- V3AsP2 (Cmcm): PBEsol average nearest-neighbor distance around As (CN = 6) 2.453 Å
- GaAl5As2P4 (Cm): PBE average nearest-neighbor distance around As (CN = 6) 2.627 Å, average nearest-neighbor distance around P (CN = 6) 2.562 Å